First-principles data

PbNiAtO6 (space group P312); r²SCAN+U; maximum spin moment within an atomic sphere: 1.69 Bohr magnetons